BaFe2Al9 [P6/mmm], neutral Al interstitial, 24-atom cell, from the pure elements by r2SCAN -> formation enthalpy 1.4 eV
ordered W₀.₅Mo₀.₅Se₀.₅Te₁.₅ [P3m1, No. 156], neutral vacancy on the Mo sublattice (V_Mo), 24-atom cell, from the pure elements by LDA (remark: doubtful: it includes the strain energy of another functional's geometry) -> formation enthalpy 3.7 eV
ordered MgSn₀.₅Si₀.₅N₂ [I4̄, No. 82], neutral vacancy on the Mg sublattice (V_Mg) (site 2 of 2), 32-atom cell, from the pure elements by PBE -> formation enthalpy 6.2 eV
ordered Ge₀.₂₅Si₀.₇₅ [R3̄m, No. 166], neutral Si-on-Ge antisite (Si_Ge), 32-atom cell, Si-rich by r2SCAN -> formation enthalpy 2.9 eV
TaWCN [Pmm2], neutral N vacancy, 32-atom cell, from the pure elements by r2SCAN (remark: doubtful: it includes the strain energy of another functional's geometry) -> formation enthalpy 4.5 eV
β-yttrium disilicate [C2/m, No. 12], neutral vacancy on the O sublattice (V_O) (site 1 of 3), 33-atom cell, from the pure elements by PBEsol -> formation enthalpy 6.1 eV
Hf₂CO [R3̄m, No. 166], neutral C self-interstitial (Cᵢ), 28-atom cell, from the pure elements by PBEsol -> formation enthalpy 0.7 eV
Ti2PtAu [P4/mmm], neutral Pt-on-Ti antisite, 32-atom cell, from the pure elements by LDA (remark: doubtful: it includes the strain energy of another functional's geometry) -> formation enthalpy 0.1 eV
In₃P₂As [I4̄m2, No. 119], neutral vacancy on the In sublattice (V_In) (next to 4 P), 30-atom cell, from the pure elements by SevenNet-0 (machine-learned potential) -> formation enthalpy 2.6 eV
ordered Ge₀.₂₅Si₀.₇₅O₂ [Cmmm, No. 65], neutral Li interstitial defect (Liᵢ), 24-atom cell, from the pure elements by MACE-MPA-0+D3(BJ) (machine-learned potential) -> formation enthalpy 0.7 eV
GaAl₅N₆ [Cm, No. 8], neutral vacancy on the N sublattice (V_N) (site 6 of 6), 36-atom cell, from the pure elements by PET-OMat-S (machine-learned potential) -> formation enthalpy 4.1 eV
ordered CoGe₀.₂₅Si₀.₇₅ [R3, No. 146], neutral vacancy on the Co sublattice (V_Co) (next to 6 Co, 1 Ge and 6 Si), 32-atom cell, from the pure elements by PET-OMat-S (machine-learned potential) -> formation enthalpy 1.4 eV